Computed values

At the r2SCAN+rVV10 on r2SCAN geometries level, one impact of a neutral 25 eV Kr atom on (2×1)-reconstructed silicon (100) surface with one bromine atom bonded to each dimer atom (incident along the normal, aimed at a point 0.1 Å from the highest Si atom, on a line that passes 0.77 Å from Br 2.1 Å above the top and 0.10 Å from Si at the top, slab at 0 K) (remark: not checked against measurements; one trajectory, not a mean) shows a total-energy difference, final state (relaxed slab, departed species at rest) minus initial state (undisturbed slab, free projectile) of 5.72 eV.